First-principles data

Pb3Ti5 (space group No. 193), +1.2% uniaxial strain along [0001]; r²SCAN; cell volume per atom 20.1 Å^3/atom
Mo3Ta5 (space group No. 123); r²SCAN+rVV10; DOS near E_F (about ±0.4 eV) 0.891 states/eV per atom
NiFeSi (space group No. 194); PET-OMat-S (machine-learned potential); cell volume per atom 11.1 Å^3/atom
Ir3Fe (space group No. 221); HISS (remark: not the ground state; doubtful); DOS near E_F (about ±0.2 eV) 0.549 states/eV per atom; average Fermi velocity 7.028 10⁵ m/s
BaSrBi4O12 (space group C2/m), +1.6% biaxial strain in the (001) plane; optPBE-vdW (remark: doubtful); reciprocal of the direction-averaged inverse hole effective mass 4.230 m_e
NiPt2Fe (space group No. 47); r²SCAN; total magnetic moment per atom 1.23 μB/atom
NbCoSi (space group F-43m); GGA-PBEsol; E_f -0.68 eV atom⁻¹
RhBaRbF6 (space group No. 216); HSE; calculated band gap 4.71 eV